{"compound": "alpha-V2O5", "space_group": "Pmmn, #59", "method": "r2SCAN+rVV10", "elastic constant (C44) [GPa]": 42.4, "elastic constant (C55) [GPa]": 35.4, "elastic constant (C66) [GPa]": 45.3}
{"compound": "Ni15O28", "space_group": "P1", "method": "r2SCAN+U", "elastic constant (C11) [GPa]": 146, "elastic constant (C12) [GPa]": 83.9, "elastic constant (C13) [GPa]": 57.3, "elastic constant (C22) [GPa]": 101, "elastic constant (C23) [GPa]": 45.6, "elastic constant (C33) [GPa]": 331}
{"compound": "CaMn2Bi2", "space_group": "P-3m1", "method": "r2SCAN+rVV10", "elastic constant (C11) [GPa]": 77.4, "elastic constant (C12) [GPa]": 28.2, "elastic constant (C13) [GPa]": 27.0, "elastic constant (C33) [GPa]": 73.0, "elastic constant (C44) [GPa]": 25.1, "elastic constant (C14) [GPa]": 8.0}
{"compound": "monoclinic W4O4(PO4)5", "space_group": "Cc, #9", "method": "r2SCAN+U", "elastic constant (C44) [GPa]": 54.0, "elastic constant (C55) [GPa]": 36.1, "elastic constant (C66) [GPa]": 43.9, "elastic constant (C15) [GPa]": -11.8, "elastic constant (C25) [GPa]": 11.5, "elastic constant (C35) [GPa]": 12.0}
{"compound": "cubic ScCoPdIn", "space_group": "F-43m, #216", "method": "r2SCAN meta-GGA", "elastic constant (C11) [GPa]": 174, "elastic constant (C12) [GPa]": 95.8, "elastic constant (C44) [GPa]": 82.4}
{"compound": "Mn2Pd8Al", "space_group": "C2/m", "method": "r2SCAN meta-GGA", "elastic constant (C11) [GPa]": 254, "elastic constant (C12) [GPa]": 139, "elastic constant (C13) [GPa]": 103, "elastic constant (C22) [GPa]": 202, "elastic constant (C23) [GPa]": 144, "elastic constant (C33) [GPa]": 252}
{"compound": "Ti3Ga", "space_group": "Pmmn", "method": "r2SCAN meta-GGA", "elastic constant (C44) [GPa]": 53.6, "elastic constant (C55) [GPa]": 85.8, "elastic constant (C66) [GPa]": 61.5}
{"compound": "CoSnS", "space_group": "P21/c", "method": "r2SCAN meta-GGA", "elastic constant (C11) [GPa]": 234, "elastic constant (C12) [GPa]": 65.0, "elastic constant (C13) [GPa]": 54.8, "elastic constant (C22) [GPa]": 259, "elastic constant (C23) [GPa]": 54.8, "elastic constant (C33) [GPa]": 235}